According to PET-MAD (a learned potential), a Σ11(332) grain boundary in W with C in hole 1 has a grain boundary segregation energy per defect of -2.68 eV, a specific grain-boundary energy of 0.528 J/m² and a grain boundary expansion of 0.402 Å.